Calculated properties

clean molybdenum (110) surface, reaction Ru(EtCp)2 → Ru(EtCp)* + EtCp* (Ru(EtCp)2 = bis(ethylcyclopentadienyl)ruthenium) at a full inhibitor layer of butanethiol (bound by BuSH → C4H9S* + ½ H2; 5.9 per nm²), less one molecule per cell,, in-plane cell area 1.54 nm², pressure of the gas 10 Pa
functional: transition-state theory on optB88-vdW//r2SCAN+rVV10
remark: not checked against measurements; a product has no bond to the surface, and might desorb; from a constrained structure, not a true saddle; the inhibitors move aside, over an unknown barrier; the top may be a constrained point on the way into the layer; with estimated vibrations
base-10 logarithm of the per-site net rate in s⁻¹ at 150 °C, assuming no competing reactions: -30.5
base-10 logarithm of the per-site net rate in s⁻¹ at 250 °C, assuming no competing reactions: -25.0
base-10 logarithm of the per-site net rate in s⁻¹ at 350 °C, assuming no competing reactions: -21.2

amorphous Al2O3 film surface with an areal OH density of 7.2/nm², reaction [C4H9O3P]H* + MoF6 → [C4H9O3P]MoF5* + HF at a full inhibitor layer of butylphosphonic acid (bound by BuPO3H2 + OH* → PC4H10O3* + H2O; 5.4 per nm²), in-plane cell area 1.11 nm², pressure of the gas 10 Pa
functional: transition-state theory on r2SCAN+rVV10
remark: not checked against measurements; one patch of a glass that a learned potential made; the reference layer relaxed to a lower form; the slab has a lower form; with estimated vibrations
base-10 logarithm of the per-site net rate in s⁻¹ at 250 °C, assuming no competing reactions: -10.5
base-10 logarithm of the per-site net rate in s⁻¹ at 400 °C, assuming no competing reactions: -8.2
base-10 logarithm of the per-site net rate in s⁻¹ at 550 °C, assuming no competing reactions: -6.8